First-principles data

LAK on r2SCAN geometries run on low-density non-crystalline InGaZnO4 (mass density 5.24 g/cm³), O atom (bonded to 2 In and 2 Zn; 3.83 Å from the defect) at an O vacancy (charge +2; the missing O was bonded to 1 In, 1 Ga and 1 Zn; nearest metals Zn at 2.2 Å, Ga at 3.0 Å, Zn at 3.4 Å, In at 3.4 Å and Zn at 3.4 Å) (remark: such values missed their lab check; a learned potential made the glass; the structure isn't a minimum in HSE06; includes a lasting rearrangement of the glass) finished: quadrupole coupling C_Q of ¹⁷O = 2.40 MHz
r²SCAN run on amorphous In-Zn oxide (In:Zn = 2:1), O atom (neighbours Zn at 1.97 Å (which has 4 O), In at 2.20 Å (5 O), In at 2.27 Å (7 O), In at 2.37 Å (6 O); 2.76 Å from the defect) at an O vacancy (charge +2; the missing O was bonded to 3 In; nearest metals In at 2.1 Å, In at 2.6 Å, In at 3.4 Å, In at 3.5 Å and In at 3.5 Å) (remark: such values missed their lab check; a learned potential made the glass) finished: quadrupole coupling C_Q of ¹⁷O = -2.89 MHz, field-gradient asymmetry η = 0.32